DFT results

Task: estimate the HSE06 with spin-orbit coupling where it matters, averaged at 300 K, over all directions result for RhSbS (P2<sub>1</sub>3).
Answer: direction-averaged hole mass from HSE06 0.39 m₀

Task: estimate the HSE06 with spin-orbit coupling where it matters, averaged at 300 K, over all directions result for kurgantaite (SrCaB<sub>5</sub>O<sub>9</sub>Cl·H<sub>2</sub>O).
Answer: direction-averaged hole mass from HSE06 4.16 m₀

Task: estimate the HSE06 with spin-orbit coupling where it matters, averaged at 300 K, over all directions result for ordered Ge<sub>0.0625</sub>Si<sub>0.9375</sub> (P1).
Answer: direction-averaged hole mass from HSE06 0.36 m₀

Q: What does HSE06 with spin-orbit coupling where it matters, averaged at 300 K, over all directions give for Ag<sub>2</sub>GeTe<sub>2</sub>Se (Cmc2<sub>1</sub>)?
A: The direction-averaged hole mass from HSE06 is 1.06 m₀.

Q: What does HSE06 with spin-orbit coupling where it matters, averaged at 300 K, over all directions give for BiInTe (Pnma)?
A: The direction-averaged hole mass from HSE06 is 0.43 m₀.

Q: What does HSE06 with spin-orbit coupling where it matters, averaged at 300 K, over all directions give for In<sub>2</sub>CdGeN<sub>4</sub> (I-42m)?
A: The direction-averaged hole mass from HSE06 is 0.82 m₀.

Q: What does HSE06 with spin-orbit coupling where it matters, averaged at 300 K, over all directions give for Ga<sub>2</sub>AgAsSe<sub>2</sub> (I-4m2)?
A: The direction-averaged hole mass from HSE06 is 0.55 m₀.

Task: estimate the HSE06 with spin-orbit coupling where it matters, averaged at 300 K, over all directions result for thallium lead telluride (Tl<sub>4</sub>PbTe<sub>3</sub>) (I4/mcm).
Answer: direction-averaged hole mass from HSE06 0.21 m₀

Q: What does HSE06 with spin-orbit coupling where it matters, averaged at 300 K, over all directions give for Be2Sn2As3P (C2)?
A: The direction-averaged hole mass from HSE06 is 0.30 m₀.

Q: What does HSE06 with spin-orbit coupling where it matters, averaged at 300 K, over all directions give for copper mercury indium telluride (CuHgInTe<sub>3</sub>) (Cm)?
A: The direction-averaged hole mass from HSE06 is 0.39 m₀.

Q: What does HSE06 with spin-orbit coupling where it matters, averaged at 300 K, over all directions give for Zn3BeS4 (I-42m)?
A: The direction-averaged hole mass from HSE06 is 0.84 m₀.

Task: estimate the HSE06 with spin-orbit coupling where it matters, averaged at 300 K, over all directions result for AgGaTeSe (I212121).
Answer: direction-averaged hole mass from HSE06 0.47 m₀

Q: What does HSE06 with spin-orbit coupling where it matters, averaged at 300 K, over all directions give for Sc2TeSe2 (Immm)?
A: The direction-averaged hole mass from HSE06 is 0.28 m₀.

Q: What does HSE06 with spin-orbit coupling where it matters, averaged at 300 K, over all directions give for altaite (PbTe)?
A: The direction-averaged hole mass from HSE06 is 0.06 m₀.
Measurements on it find a hole mass of 0.14 m_e (halite, density-of-states).

Task: estimate the HSE06 with spin-orbit coupling where it matters, averaged at 300 K, over all directions result for chalcopyrite SnMgAs<sub>2</sub>.
Answer: direction-averaged hole mass from HSE06 0.53 m₀

Q: What does HSE06 with spin-orbit coupling where it matters, averaged at 300 K, over all directions give for Sr<sub>2</sub>P<sub>2</sub>Se<sub>6</sub> (P2<sub>1</sub>/c)?
A: The direction-averaged hole mass from HSE06 is 1.98 m₀.

Task: estimate the HSE06 with spin-orbit coupling where it matters, averaged at 300 K, over all directions result for zinc beryllium selenide (Zn<sub>3</sub>BeSe<sub>4</sub>) (I-42m).
Answer: direction-averaged hole mass from HSE06 0.67 m₀

Q: What does HSE06 with spin-orbit coupling where it matters, averaged at 300 K, over all directions give for thallium yttrium telluride (TlYTe<sub>4</sub>) (P4/nbm)?
A: The direction-averaged hole mass from HSE06 is 0.36 m₀.

Task: estimate the HSE06 with spin-orbit coupling where it matters, averaged at 300 K, over all directions result for mercury zinc sulfide (HgZn<sub>2</sub>S<sub>3</sub>) (Cc).
Answer: direction-averaged hole mass from HSE06 0.83 m₀

Task: estimate the HSE06 with spin-orbit coupling where it matters, averaged at 300 K, over all directions result for ZnCu<sub>2</sub>SiS<sub>4</sub> (Pc).
Answer: direction-averaged hole mass from HSE06 1.65 m₀

Task: estimate the HSE06 with spin-orbit coupling where it matters, averaged at 300 K, over all directions result for In<sub>3</sub>AgAs<sub>2</sub>Te<sub>2</sub> (P-4m2).
Answer: direction-averaged hole mass from HSE06 0.39 m₀

Task: estimate the HSE06 with spin-orbit coupling where it matters, averaged at 300 K, over all directions result for mercury beryllium sulfide (Hg<sub>3</sub>BeS<sub>4</sub>) (I-42m).
Answer: direction-averaged hole mass from HSE06 0.77 m₀

Q: What does HSE06 with spin-orbit coupling where it matters, averaged at 300 K, over all directions give for MgCd2ZnO4 (Imma)?
A: The direction-averaged hole mass from HSE06 is 0.93 m₀.

Task: estimate the HSE06 with spin-orbit coupling where it matters, averaged at 300 K, over all directions result for Ga<sub>2</sub>CuAsTe<sub>2</sub> (I-4m2).
Answer: direction-averaged hole mass from HSE06 0.35 m₀